Calculated properties

compound  space group  case  method  remark  isotropic part of the ²⁹Si hyperfine tensor [MHz]  anisotropic ²⁹Si hyperfine constant b (A∥ = a + 2b) [MHz]
diamond cubic Si  Fd-3m  Ga on Si's site next to interstitial Fe, charge +1, spin 2, about Cs symmetry, nucleus: Si with 4 Si at 2.35 to 2.42 Å and 1 Fe at 2.46 Å, 2.46 Å from the atom with the most spin, mean of 2 alike  PBEsol on HSE06 geometries  the isotropic part lacks core polarization  1.77  1.18